Simulation summary

compound, symmetry, functional, remark, energy of mixing from Ca4MgS5 and Ca4MgTe5 in the Immm structure [meV/atom]
MgCa4Te3S2, #44, HSE06, doubtful: it includes the strain energy of another functional's geometry, 58.01